Task: estimate the r²SCAN+rVV10 result for the etch step (*O)3SiF + HF(g) → (*O)2SiF2 + *OH (HF breaking the Si-O back bond, with a neighbouring group of the surface as the proton's relay) on α-cristobalite SiO2(101) with 4.9 NH2 per nm² (supercell cross-section 1.63 nm²) (remark: the surface is metastable, as it has a lower form; charges from the smooth valence density).
Answer: sum of the Bader charges of the atoms from the gas phase (products adsorbed) -0.36 e